DFT results

Si, Sb_Si, ground-state configuration in each charge state | DFT-HSE06 | shift of the defect formation energy on -1.5% hydrostatic volume change, q = +1, Fermi level pinned at the valence band maximum: 109 meV | shift of the defect formation energy on +1.5% hydrostatic volume change, q = +1, Fermi level pinned at the valence band maximum: -105 meV | ΔE_form (-2% biaxial strain, (001) plane, q = +1, E_F at VBM): 277 meV | ΔE_form (+2% biaxial strain, (001) plane, q = +1, E_F at VBM): -10 meV | change in defect formation energy at -1% strain under uniaxial stress along [110], charge state +1, Fermi level at the VBM: 116 meV | change in defect formation energy at +1% strain under uniaxial stress along [110], charge state +1, Fermi level at the VBM: -3 meV